r²SCAN gives AgCu2In5 in Cm a d_min(Ag–first shell) of 2.788 Å and a longest Ag–neighbour distance in the first coordination sphere of 3.163 Å.